First-principles data

r2SCAN run on Co in place of Ru at the RuAl(110) / TiN(111) (N-terminated) coincidence interface, substituting on the most open Ru site, one solute atom per 1.64 nm², matched at 13:21 surface cells, rotated by 11.3°, TiN strained by 1.7% and -1.2% (remark: not checked against measurements; an idealized interface, with no sites tried inside the TiN) finished: segregation energy relative to a substitutional site in bulk RuAl (negative = favorable segregation) = 0.01 eV